Calculated properties

amorphous In-Ga-O with In:Ga = 1:1, Ga atom (bonded to 4 O; 2.66 Å from the defect) at interstitial H (charge -1; as H on metal; nearest metals In at 1.8 Å, In at 2.1 Å, Ga at 2.7 Å, In at 3.2 Å and Ga at 3.4 Å) by LAK on r2SCAN geometries (remark: such values missed their lab check; a learned potential made the glass; usually not the lowest form at this charge; includes a lasting rearrangement of the glass) → quadrupole interaction constant C_Q of the ⁷¹Ga nucleus -9.9 MHz